| compound | case | theory | remark | Ev vs. top-surface vacuum level [eV] | E_CBM − E_vac (top side) [eV] |
|---|---|---|---|---|---|
| bilayer of boron phosphide on WSSe (S-W-Se from the bottom) in AbA Cb stacking | stacking notation starts at the bottom, capitals mark anions, common in-plane lattice imposed on the layers | DFT (LDA) | not checked against measurements | -5.038 | -4.572 |
| a 6-layer stack of WS2 in AbA BcB AbA BcB CaC AbA stacking | sites lettered from the bottom, anions in capitals | DFT (LDA) | not checked against measurements | -5.393 | -4.502 |